CuCo2 (space group I4/mmm, no. 139), (110) surface plane, 5.4 Å slab
functional: GGA-PBE
calculated bandgap energy: 0.00 eV

Al2B2N2SbAs (space group Pmm2, no. 25)
functional: HSE06
calculated bandgap energy: 0.62 eV

Pb2OFCl (space group Cmme, no. 67), (110) surface plane, 5.3 Å slab
functional: HSE06
calculated bandgap energy: 4.05 eV

CeTh2O6 (space group Immm, no. 71), (001) surface plane, 17.5 Å slab
functional: HSE06
calculated bandgap energy: 3.26 eV

In2GaAlSb3As (space group Pm)
functional: GGA-PBE
calculated bandgap energy: 0.00 eV

Sb2Se3 (space group Pnma, no. 62), two-dimensional crystal, 2L
functional: PBE0@PBE
calculated bandgap energy: 1.81 eV
experimental value: bulk Sb2Se3 (orthorhombic, Pnma): band gap = 1.2 eV (0 K, approximate)

GaBaLiP2 (space group I-4m2, no. 119), (100) surface plane, 7.9 Å slab
functional: GGA-PBEsol
remark: doubtful: the gap is so narrow that the bands may be crossed or inverted
calculated bandgap energy: 0.08 eV

MgBaBO3F (space group P-6, no. 174)
functional: r2SCAN0
calculated bandgap energy: 6.86 eV